Computed values

Within DD-PBE0 on HSE06 geometries, a nickel atom occupying a zirconium lattice site (Ni_Zr) in monoclinic ZrO₂ [P2₁/c, monoclinic] (charge +2, spin 1, about C1 symmetry, nucleus: O with 1 Ni at 2.00 Å and 3 Zr at 2.19 to 2.66 Å, 2.93 Å from the atom with the most spin) (remark: a lower, rearranged state exists) is found to have an isotropic part of the ¹⁷O hyperfine tensor of -6.88 MHz, an axial component of the ¹⁷O hyperfine tensor, (A∥ − A_iso)/2 of -6.61 MHz, a ¹⁷O C_Q of -5.48 MHz and a Voronoi spin population of the atom of 0.088 electrons. Within PBEsol on HSE06 geometries, a defect pair of a silicon atom occupying a hafnium lattice site and a scandium atom occupying a hafnium lattice site (Si_Hf–Sc_Hf) in HfO₂ [Pca2₁, orthorhombic] (charge -2, spin 1/2, about C1 symmetry, nucleus: O with 1 Si at 1.70 Å and 2 Hf at 2.09 to 2.24 Å, 1.7 Å from the atom with the most spin) (remark: the electron may be partly the host's own) is found to have an isotropic part of the ¹⁷O hyperfine tensor of -36.7 MHz, an axial component of the ¹⁷O hyperfine tensor, (A∥ − A_iso)/2 of -6.11 MHz and a Voronoi spin population of the atom of 0.040 electrons. Within PBEsol on HSE06 geometries, a defect pair of a zinc atom occupying an aluminum lattice site and a hafnium atom occupying an aluminum lattice site (Zn_Al–Hf_Al) in α-Al₂O₃ [R3̄c, rhombohedral] (charge -1, spin 1/2, about C1 symmetry, nucleus: O with 3 Al at 1.82 to 1.94 Å and 1 Hf at 2.08 Å, 2.08 Å from the atom with the most spin) is found to have an isotropic part of the ¹⁷O hyperfine tensor of 2.09 MHz, an axial component of the ¹⁷O hyperfine tensor, (A∥ − A_iso)/2 of -4.87 MHz, a ¹⁷O C_Q of -2.46 MHz and a Voronoi spin population of the atom of 0.064 electrons.